1. orthorhombic Ga₃AlAs₃Sb [#38]: PET-OMAD-S+D3(BJ) (machine-learned potential) frequency of the lowest Γ-point optical mode (negative values denote imaginary frequencies) 45.07 cm⁻¹
2. NbSiBi [P4/nmm]: PBEsol frequency of the lowest Γ-point optical mode (negative values denote imaginary frequencies) 84.51 cm⁻¹
3. cubic SrTiO₃ [#221], +4.5% biaxial (001) strain at constant perpendicular cell length: rigid-ion Morse (force field) frequency of the lowest Γ-point optical mode (negative values denote imaginary frequencies) 131.2 cm⁻¹
4. ZnO, under 4 GPa pressure: PBEsol frequency of the lowest Γ-point optical mode (negative values denote imaginary frequencies) 89.27 cm⁻¹
5. trigonal MgGeN₂ [#156], +3% [0001] uniaxial strain: MACE-MPA-0 (machine-learned potential) frequency of the lowest Γ-point optical mode (negative values denote imaginary frequencies) 146.1 cm⁻¹
6. cubic YPtSb [#216]: PBEsol frequency of the lowest Γ-point optical mode (negative values denote imaginary frequencies) 132.6 cm⁻¹
7. rhombohedral ZnGeN₂ [#166], +1% equibiaxial strain in (10-10): PET-OMAD-S (machine-learned potential) frequency of the lowest Γ-point optical mode (negative values denote imaginary frequencies) 71.17 cm⁻¹
8. alpha-LiAlO₂ [#166], +2% equibiaxial strain in (0001): PBE+D3(BJ) frequency of the lowest Γ-point optical mode (negative values denote imaginary frequencies) 242.9 cm⁻¹
9. tetragonal BaSrNb₂O₆ [#123]: SevenNet-0 (machine-learned potential) frequency of the lowest Γ-point optical mode (negative values denote imaginary frequencies) 56.25 cm⁻¹
10. omega-Ta: rVV10 frequency of the lowest Γ-point optical mode (negative values denote imaginary frequencies) -102.6 cm⁻¹
11. tetragonal SnZr₂GeO₈ [#115]: MACE-MPA-0 (machine-learned potential) frequency of the lowest Γ-point optical mode (negative values denote imaginary frequencies) -122.4 cm⁻¹
12. TiS [P63/mmc], +3% uniaxial strain along [11-20]: vdW-DF-C09 frequency of the lowest Γ-point optical mode (negative values denote imaginary frequencies) 243.3 cm⁻¹
13. monoclinic TlGeBrI₂ [#8]: PBEsol frequency of the lowest Γ-point optical mode (negative values denote imaginary frequencies) 10.66 cm⁻¹
14. hexagonal AlP [#186], keeping the AlAs lattice: PBEsol frequency of the lowest Γ-point optical mode (negative values denote imaginary frequencies) 113.7 cm⁻¹, relative permittivity ε_r (electronic contribution, averaged over directions) 8.644; vs experiment: unstrained AlP (F-43m): electronic permittivity 7.54
15. 2H-SiC [P63mc], +1% biaxial strain in the (11-20) plane: MACE-MPA-0 (machine-learned potential) frequency of the lowest Γ-point optical mode (negative values denote imaginary frequencies) 259.1 cm⁻¹
16. C15 CaPd2 [Fd-3m]: PBEsol frequency of the lowest Γ-point optical mode (negative values denote imaginary frequencies) 72.54 cm⁻¹
17. tetragonal Al₃In [#139], +2% equibiaxial strain in (001): LDA (remark: doubtful: the k-mesh, or the interpolation on it, may be too coarse) frequency of the lowest Γ-point optical mode (negative values denote imaginary frequencies) 126.2 cm⁻¹
18. AlB2-type HfB₂, +0.8% [0001] uniaxial strain: r²SCAN frequency of the lowest Γ-point optical mode (negative values denote imaginary frequencies) 442.3 cm⁻¹
19. tetragonal Ba₂HfNbO₆ [#123]: MACE-MPA-0 (machine-learned potential) frequency of the lowest Γ-point optical mode (negative values denote imaginary frequencies) 76.14 cm⁻¹
20. rhombohedral GaBAs₂ [#160]: PET-MAD-S 1.6 (machine-learned potential) frequency of the lowest Γ-point optical mode (negative values denote imaginary frequencies) 92.43 cm⁻¹
21. monoclinic TiPt₂NiSi₄ [#6]: MACE-MPA-0 (machine-learned potential) frequency of the lowest Γ-point optical mode (negative values denote imaginary frequencies) 72.00 cm⁻¹
22. trigonal VZr₇N₈ [#164]: SevenNet-0 (machine-learned potential) frequency of the lowest Γ-point optical mode (negative values denote imaginary frequencies) 66.05 cm⁻¹
23. trigonal Cd₃Zn₃S₅Se [#156]: Stillinger-Weber (force field) frequency of the lowest Γ-point optical mode (negative values denote imaginary frequencies) 43.78 cm⁻¹
24. trigonal LaVTaO₆ [#149]: PET-OMat-S (machine-learned potential) frequency of the lowest Γ-point optical mode (negative values denote imaginary frequencies) -184.2 cm⁻¹
25. Mn2Si5 [P4/mmm]: MACE-MPA-0 (machine-learned potential) frequency of the lowest Γ-point optical mode (negative values denote imaginary frequencies) 48.80 cm⁻¹
26. hexagonal TaNbS₄ [#187], +1.6% equibiaxial strain in (0001): rVV10 frequency of the lowest Γ-point optical mode (negative values denote imaginary frequencies) 29.30 cm⁻¹
27. hexagonal SnSb [#191]: PBEsol frequency of the lowest Γ-point optical mode (negative values denote imaginary frequencies) 18.03 cm⁻¹
28. trigonal Pb₃Ge₅ [#156]: SevenNet-l3i5 (machine-learned potential) (remark: doubtful: it relaxed to a cell whose proportions differ from the given one's by over 8%) frequency of the lowest Γ-point optical mode (negative values denote imaginary frequencies) 14.22 cm⁻¹
29. 2H-CuInO₂ [#194]: PBEsol frequency of the lowest Γ-point optical mode (negative values denote imaginary frequencies) 30.20 cm⁻¹
30. cubic MgAgInSn [#216]: PET-OMAD-S (machine-learned potential) frequency of the lowest Γ-point optical mode (negative values denote imaginary frequencies) 60.82 cm⁻¹
31. orthorhombic Sr₂ZrTiO₆ [#38]: PBEsol frequency of the lowest Γ-point optical mode (negative values denote imaginary frequencies) 71.35 cm⁻¹, relative permittivity ε_r (electronic contribution, averaged over directions) 4.949
32. trigonal Ga₂AlNP₂ [#156]: PBEsol frequency of the lowest Γ-point optical mode (negative values denote imaginary frequencies) 81.20 cm⁻¹